First-principles data

[HSE] alpha-Al₂O₃, niobium-for-aluminum substitution, charge -1, 3 unpaired electrons: distance from Nb to O (the 3 nearest O) = 2.10 Å, stretching force constant between Nb and O (the 3 nearest O) = 12.7 eV/Å², distance from Nb to O (the 4th to 6th nearest O) = 2.16 Å, stretching force constant between Nb and O (the 4th to 6th nearest O) = 9.2 eV/Å²
[HSE] MgO, niobium-for-magnesium substitution, charge +3: distance from Nb to O (the 6 nearest O) = 1.98 Å, stretching force constant between Nb and O (the 6 nearest O) = 7.6 eV/Å²
[GGA-PBEsol] rhombohedral ZnInGaO₄ (space group R3m, No. 160), niobium-for-gallium substitution, ordered model, charge +2 (remark: its small supercell probably lowers the symmetry): distance from Nb to O (the 3 nearest O) = 1.88 Å, stretching force constant between Nb and O (the 3 nearest O) = 18.4 eV/Å², distance from Nb to O (the 4th to 5th nearest O) = 1.98 Å, stretching force constant between Nb and O (the 4th to 5th nearest O) = 8.0 eV/Å²